Simulation summary

Formula, Space group, Case, experiment, Functional, Result
Na2ZnAu2Te3, P6_3mc, -, -, r2SCAN, ΔH_f -0.56 eV/atom
FeO, I4_1/acd, transition: Néel, "FeO (fcc Fe sublattice, Fm-3m): Curie-Weiss temperature -570 K", r2SCAN+U fit to orders, mean-field T_N from exchange constants fitted to magnetic orderings 261 K; θ_CW (fit to energies of magnetic configurations) -330 K; magnon bandwidth from energy mapping 54 meV; magnon velocity from energy mapping 13.5 km/s
AgNi2F6, P2_1/c, -, -, r2SCAN, atomic volume 12.1 Å³ per atom
NaV3Se4, C2/m, -, -, r2SCAN+rVV10, atomic volume 19.0 Å³ per atom